Simulation summary

At the r2SCAN+rVV10 level, a (001) slab of tetragonal BiOBr shows a semilocal ionisation energy of 7.44 eV and a semilocal electron affinity of 4.90 eV. In experiments on BiOBr (P4/nmm), the ionisation energy is 5.94 eV (as-prepared powder, UPS).

According to r2SCAN+rVV10, a (001) slab of CuScS$_{2}$ [P2/m] has a semilocal ionisation energy of 5.08 eV and a semilocal electron affinity of 4.22 eV.

At the r2SCAN+rVV10 level, a (010) slab of InGaS$_{3}$ [Cmc2$_{1}$] shows a semilocal ionisation energy of 6.96 eV and a semilocal electron affinity of 4.71 eV.

According to r2SCAN+rVV10, the (001) surface of CuAu-ordered CuAlSe2 [P-4m2] has a semilocal ionisation energy of 4.73 eV and a semilocal electron affinity of 3.39 eV.